At the r2SCAN+rVV10 level, K$_2$HfCl$_6$ (Fm$\bar{3}$m) shows an ω$_{max}$(Γ) without LO-TO splitting of 349 cm-1.
At the r2SCAN meta-GGA level, LiMg2 (I4/mmm) shows an ω$_{max}$(Γ) without LO-TO splitting of 334 cm-1, a wavenumber of the softest optical phonon of 207 cm-1 and an RMS phonon frequency of 224 cm-1.
According to r2SCAN meta-GGA, TiVSi$_4$ (F222) has an ω$_{max}$(Γ) without LO-TO splitting of 471 cm-1, a wavenumber of the softest optical phonon of 194 cm-1 and an RMS phonon frequency of 298 cm-1.
According to r2SCAN+rVV10, NaInTe$_2$ (I4/mcm) has an ω$_{max}$(Γ) without LO-TO splitting of 194 cm-1, a wavenumber of the softest optical phonon of 48 cm-1 and a frequency of Na vibrating in phase with its periodic images of 83 cm-1.